Simulation summary

Crystal, System, Method, Remark, "Core-level Cu 2p3/2 binding energy (from the Fermi level, calibrated to one measured line) [eV]", Core-level Cu 2p3/2 binding-energy shift (relative to the substrate's own line) [eV]
pristine Cu(111), "surface Cu atom (bonded to 9 Cu, and to Cl of the adsorbate; 0.1 Å above the adsorbate-free surface's top heavy atom) beside intact adsorbed AsCl3, coverage 1.14 per nm²", RPBE ΔSCF on r2SCAN+rVV10 geometries, "its lab check passed, but had no case like this; at best metastable, as a reacted form is lower", 932.60, -0.21